Calculated properties

TPSS run on ZrGeO4 (Cmmm), -1.5% biaxial strain in the (010) plane finished: calculated minimum vertical band gap = 1.612 eV
DFT (r2SCAN) run on Cd4S3Te (Pmn21, #31) finished: effective mass of electrons = 0.14 m_0
DFT (r2SCAN) run on magnesium boron nitride (P63/m, #176) finished: static dielectric constant ε0 = 12
rVV10 run on Bi4Te3 (R-3m, #166) finished: atomic volume = 36 Å3/atom